First-principles data

| Formula | Space group | System | Theory | Remark | Result |
|---|---|---|---|---|---|
| a single H adatom on Al(111) | - | - | r2SCAN+rVV10 | this method missed its lab check on barriers | hopping diffusion barrier in the easiest direction 0.147 eV |
| [Ga(C6H5O7)(OH)(H2O)2]⁻(aq) | - | octahedral, singlet, ligand bound by 1 alcohol O and 2 carboxyl O, protonated at carboxyl O; ligand, in any protonation state: citrate | B3LYP-D4/C-PCM with no outer waters | - | O-H bond length of the most positive H 0.972 Å; zero-point energy 473.6 kJ/mol; coordination number of Ga 6 |
| perovskite-type LaScO3 | - | (110) epilayer with 0% biaxial strain, sp. gr. P-1 | r2SCAN+rVV10 | not checked against measurements | effective coordination number of Sc 6; largest displacement of Sc from its ideal site 0.00 Å; largest displacement of O from its ideal site 0.58 Å |
| amorphous 2:3:1 indium-gallium-zinc oxide | - | O atom (neighbours Ga at 1.83 Å (which has 4 O), Ga at 1.96 Å (4 O), Ga at 2.00 Å (5 O); 2.84 Å from the defect) at an O vacancy (charge +1; the missing O was bonded to 1 In and 2 Ga; nearest metals Ga at 1.9 Å, In at 2.6 Å, Ga at 2.8 Å, In at 3.2 Å and Ga at 3.5 Å) | r²SCAN | a learned potential made the glass; it may ionize in a larger cell; this form is never the stable one in HSE06 | net s spin on the atom (in its PAW sphere) 0.009 electrons; net p spin on the atom (in its PAW sphere) 0.034 electrons |
| dissociation of adsorbed Al(CH3)3I into adsorbed Al(CH3)3 and an adsorbed I atom on Al-terminated γ-TiAl(110) | - | - | rev-vdW-DF2 | this method puts whole depositions too far uphill | reaction energy (each species adsorbed separately) -0.34 eV |
| bare Ru(0001) versus amorphous Ta2O5 with 4.7 OH per nm² | - | initial uptake of bis(ethylcyclopentadienyl)ruthenium after the inhibitor 3-hexyne (100 Pa; a full layer wherever it stays), precursor at 10 Pa | transition-state theory on optB88-vdW//r2SCAN+rVV10 (no better than guessing on published processes) | r2SCAN+rVV10 missed its lab check on sticking probabilities; first steps on ideal surfaces, not a film's selectivity; one patch of a glass that a learned potential made; the limits are for a further step that takes 1 s or no time; the slab has a lower form; this approach missed its lab check on selectivity; uptake on Ru(0001) is rough | lower limit of log10 of the uptake rate on Ru(0001) over that on Ta2O5 (150 °C) -17.2; lower limit of log10 of the uptake rate on Ru(0001) over that on Ta2O5 (250 °C) -15.0; upper limit of log10 of the uptake rate on Ru(0001) over that on Ta2O5 (150 °C) -10.4; upper limit of log10 of the uptake rate on Ru(0001) over that on Ta2O5 (250 °C) -9.2 |
| tetragonal (P42/nmc) ZrO2 with Ti on 6.25% of the cation sites | - | stress-free, one quasi-random Zr30Ti2O64 cell | r2SCAN+rVV10 | not checked against measurements | shortest edge of the pseudocubic cell 5.071 Å; middle edge of the pseudocubic cell 5.072 Å; longest edge of the pseudocubic cell 5.205 Å |
| reaction Ti(Cp)* + H* → Ti* + CpH* on Si-terminated C49-TiSi2(021) (axes a < c < b) | - | - | harmonic transition-state theory on optB88-vdW//rev-vdW-DF2 | the same calculation in rev-vdW-DF2 missed its lab check on barriers; only an estimate, as no saddle converged | log10 of the forward rate constant in s⁻¹ (200 °C, per site at unit coverages) -15.3; log10 of the forward rate constant in s⁻¹ (300 °C, per site at unit coverages) -10.2; log10 of the forward rate constant in s⁻¹ (400 °C, per site at unit coverages) -6.7; log10 of the backward rate constant in s⁻¹ (300 °C, per site at unit coverages) 8.6 |
| HCl* + O* → OH* + Cl* on CoSi2 (110), mixed Co–Si terminated surface | - | - | optB88-vdW//rev-vdW-DF2 | the same calculation in rev-vdW-DF2 missed its lab check; a lower minimum lies just before the saddle; the top lies below the separated reactants or products | activation barrier from the separately adsorbed reactants -0.14 eV |
| reaction CH2CCCCH* + O* → CHCCCCH* + OH* on the Mo(110) surface | - | - | harmonic transition-state theory on r2SCAN+rVV10//rev-vdW-DF2 | the same calculation in rev-vdW-DF2 missed its lab check on barriers | log10 of the forward rate constant in s⁻¹ (200 °C, per site at unit coverages) -1.0; log10 of the forward rate constant in s⁻¹ (300 °C, per site at unit coverages) 1.4; log10 of the forward rate constant in s⁻¹ (400 °C, per site at unit coverages) 3.1; log10 of the backward rate constant in s⁻¹ (300 °C, per site at unit coverages) 6.3 |
| cubic Ir | Fm-3m | densely packed step exposing a triangular microfacet (step B) on the (111) facet, no reconstruction, monolayer-high, from the (221) vicinal surface with 7.8 Å wide terraces | RPBE on rescaled PBEsol geometries | the same calculation in r2SCAN+rVV10 missed its lab check | step formation energy per period 527 meV; step formation energy per length 191.7 meV/Å |
| am-InGaZnO4 with a surface OH concentration of 6.9 per nm² | - | Cl atom (bonded to Mo, and to Ga of the surface; accepting an H bond from O) of intact adsorbed MoO2Cl2, surface coverage 0.86 nm⁻² | PBEsol ΔSCF on r2SCAN+rVV10 geometries | not checked against measurements; one small patch, and a learned potential made the glass; the surface is metastable, as it has a lower form; partly dissociated, with a bond stretched by over 18%; at best metastable, as a reacted form is lower; a bond of the surface opens | core-level Cl 2p3/2 binding-energy shift (relative to Cl bonded to Mo in gaseous MoO2Cl2) -3.00 eV |
| cubic Y2O3 | Ia-3 | F on O's site next to a vacancy of O, charge +1, atom: F with 4 Y at 2.35 to 2.41 Å and 4 O at 2.83 to 2.89 Å, part of the defect | PBEsol ΔSCF on r2SCAN geometries | such values missed their lab check, which had only other elements | core-level F 1s binding-energy shift (relative to F on O's site at charge +1) -0.25 eV |
| MgCu2-type Pt2Y | - | relaxed using the r2SCAN functional | r²SCAN | - | mean Fermi velocity 5.04 ×10⁵ m/s |
| HF-adsorbed GaN(10-10) (surface density 3.0 HF nm⁻², no preadsorbed species) | - | reaction HF(g) → HF(surface, split or whole), surface area of 0.99 nm² per cell | r2SCAN+rVV10 | not checked against measurements | mean reaction energy (from zero up to this coverage) -2.90 eV; mean reaction energy (from 2.0 per nm² up to this coverage) -2.63 eV |
| dehydrated amorphous SiO2 surface exposing strained silicon atoms and bearing 1.4 free OH groups per square nanometer | - | surface Si atom (bonded to 5 O; 2.0 Å below the adsorbate-free surface's top heavy atom) beside reacted SiHCl3 (split into Cl3Si (on O) and H (on Si)), surface coverage 0.69 nm⁻² | r2SCAN+rVV10 | one small patch, and a learned potential made the glass; the surface is metastable, as it has a lower form; other products may be lower | shortest bond length Si-O 1.67 Å; longest bond length Si-O 2.02 Å |
| electron-induced dipolar dissociation of gaseous ScCl2I into Cl⁻ and ScClI⁺ | - | - | B2GP-PLYP-D3(BJ)//ωB97X-D3(BJ) | not checked against measurements | thermochemical threshold energy at 0 K 8.66 eV |
| amorphous 1:1:2 indium-gallium-zinc oxide | - | Ga atom (bonded to 4 O; 2.93 Å from the defect) at an O vacancy holding one H (charge +1; as H on metal; the missing O was bonded to 1 In, 1 Ga and 2 Zn; nearest metals Zn at 1.9 Å, Zn at 1.9 Å, In at 2.3 Å, Ga at 2.9 Å and Ga at 3.6 Å) | LAK on r2SCAN geometries | such values missed their lab check; a learned potential made the glass | quadrupole coupling C_Q of ⁷¹Ga 32.0 MHz |
| cubic CoSi | P213 | freestanding 0.42-nm-diameter nanowire oriented along the [110] direction, 8-atom Co4Si4 repeat unit | PBEsol on rescaled r2SCAN geometries | not checked against measurements; partly reconstructed from the ideal cut | excess energy over the bulk crystal (0 K) 1.868 eV/atom; excess energy per nominal surface area (0 K) 2.95 J/m² |
| the aqueous cleavage of the Al-O bond of Al(OH)2(H2O)-OSi(OH)3 (a cluster model of a silicate of Al) by NH2OH (by its O) | - | 3 further explicit waters, etchant at 1 mol/L, a path on which the metal first binds the new group | ωB97M-V/SMD//B3LYP-D4 | this method missed its lab check; includes the metal's uptake of water; the metal may hold too few waters; forms with a further bridge, which can be much lower, were left out | Gibbs energy of the product complex relative to the separated reactants (25 °C) -6.1 kJ/mol |
| the aqueous reaction HF + H4O7Si4 (SMILES O[Si]12O[SiH]3O[SiH](O[SiH](O3)O1)O2) → H5FO7Si4 (SMILES O[SiH]1O[SiH]2O[SiH](O1)O[Si](O)(F)O2) | - | undissociated molecules at 1 mol/L in pure water, no explicit solvent | ωB97M-V/SMD//B3LYP-D4 | checked against only a few measurements; the continuum hydrates HF too weakly | Gibbs energy of reaction at 25 °C -76.9 kJ/mol; electronic energy of reaction -108.0 kJ/mol |
| SiH3CH3 adsorbed on Si-terminated HfSi(210) (axes b < c < a) | - | - | rev-vdW-DF2 | - | zero-point energy change on adsorption 0.01 eV; net Bader charge on the adsorbate -0.55 e; work function change on adsorption (one adsorbate per 1.07 nm²) 0.02 eV; highest harmonic wavenumber of the adsorbate 3014 cm-1 |
| reaction Sc(acac)2* + H* → Sc(acac)* + Hacac* on Al/Sc-terminated Al3Sc(111) | - | Hacac: acetylacetone (enol), acac: acetylacetonate | rev-vdW-DF2 | this method missed its lab check; the saddle is only one stage's, and another may be higher; the barrier may be too low, as DFT didn't follow the whole path; DFT didn't follow the whole path; the saddle is mainly another motion than the bond's breaking | activation barrier from the separately adsorbed reactants 2.69 eV |
| free-standing (110) slab of monoclinic (P21/c) ZrO2 with 8 cation layers | - | 39 Å² surface cell, each side modified by 1 × (−3 O, +2 N) | r2SCAN+rVV10 | not checked against measurements | mean bond length of O bound to 2 cations (at the surface) 2.07 Å; mean Bader charge of O bound to 2 cations (at the surface) -1.38 e; mean bond length of O bound to 3 cations (at the surface) 2.13 Å; mean Bader charge of O bound to 3 cations (at the surface) -1.32 e |
| the gas-phase reaction SiF3(NEtMe) → SiHF3 + MeN=CHMe | - | - | PBE0-D3(BJ) | not checked against measurements | reaction enthalpy at 298 K 156.0 kJ/mol; reaction entropy at 298 K and 1 bar 161 J/(mol K) |
| non-crystalline HfSiO4 | - | one H2 molecule | transition-state theory on PBE0-D3(BJ) on r2SCAN+rVV10 geometries | not checked against measurements; a learned potential made the glass; uncertain by an order of magnitude or more; a real film may be far more permeable; in some cells the top is approximate, as no saddle converged | log10 of the permeability in mol/(m s Pa) (dilute gas, 25 °C, median over 5 cells) -24.1; log10 of the permeability in mol/(m s Pa) (dilute gas, 200 °C, median over 5 cells) -20.1; log10 of the permeability in mol/(m s Pa) (dilute gas, 400 °C, median over 5 cells) -18.1; log10 of the permeability in mol/(m s Pa) (dilute gas, 900 °C, median over 5 cells) -16.0 |
| Pd_5/θ-TaN(0001)-Ta (clean surface, Ta-terminated) | - | lowest-energy structure found, unreacted with the surface | r2SCAN+rVV10 | this method missed its lab check; a larger cell may hold a lower, longer shape; the program warned about an electronic state; the slab's magnetism may be an artefact; a cluster changed between flat and heaped in this method | binding energy per atom against isolated adatoms (positive if bound) 0.07 eV; energy to detach one atom as an isolated adatom 0.11 eV; binding energy per atom against free atoms (positive if bound) 5.46 eV; energy to split into adsorbed clusters of 3 and 2 atoms 0.23 eV |
| a-Si3N4 surface bearing 4.3 NH2 groups and 4.3 NH groups per nm² | - | reaction N-H* + HfCl4 → N-HfCl3* + HCl at a full inhibitor layer of butylamine (bound by BuNH2 → C4H11N*; 1.7 per nm²), less one molecule per cell,, A = 1.16 nm² per cell | rev-vdW-DF2//r2SCAN+rVV10 | not checked against measurements; from a constrained structure, not a true saddle; its edge-sharing tetrahedra may be unusually reactive; one patch of a glass that a learned potential made; the products lie above the transition state; the slab has a lower form | transition-state energy (relative to the separated reactants) -1.43 eV; shift of the transition-state energy by the inhibitor (inhibited less uninhibited surface, each at its best site) -0.36 eV |
| Sn4 supported on H-capped Si(111), with a single H atom per top-layer Si atom | - | lowest-energy structure found, unreacted with the surface | PBEsol | the same calculation in r2SCAN+rVV10 missed its lab check; rests on an intact structure that is metastable against reacting with the surface; the flat form isn't level | binding energy per atom against isolated adatoms (positive if bound) 1.58 eV; energy to detach one atom as an isolated adatom 2.36 eV; energy to split into adsorbed clusters of 2 and 2 atoms 2.67 eV |
| a-InGaO (In:Ga = 3:1) | - | O atom (neighbours In at 2.14 Å (which has 5 O), In at 2.18 Å (6 O), In at 2.29 Å (4 O), In at 2.34 Å (6 O); 2.76 Å from the defect) at an O vacancy (charge 0; the missing O was bonded to 3 In; nearest metals In at 1.7 Å, In at 2.0 Å, In at 2.1 Å, In at 3.7 Å and In at 3.7 Å) | LAK on r2SCAN geometries | such values missed their lab check; a learned potential made the glass; the structure isn't a minimum in HSE06; it may ionize in a larger cell; the sign means little, as η is near 1 | quadrupole coupling C_Q of ¹⁷O -1.41 MHz; field-gradient asymmetry η 0.79 |
| clean (111) surface of copper | - | reaction Co(CO)3(NO) → Co(CO)3* + NO*, A = 0.88 nm² per cell | r2SCAN+rVV10 | this method missed its lab check on barriers; a structure isn't fully relaxed | activation barrier (from the adsorbed state) 0.35 eV; transition-state energy (relative to the separated reactants) -0.76 eV |
| barium-doped Hf0.5Zr0.5O2 in the polar Pca2_1 phase, Ba on 3.12% of cation sites with compensating V_O on 1.56% of O sites | - | stress-free, Zr16Hf15BaO63 SQS supercell, one configuration | LDA | not checked against measurements | lattice constant a 5.217 Å; lattice constant b 4.999 Å; lattice constant c 5.041 Å |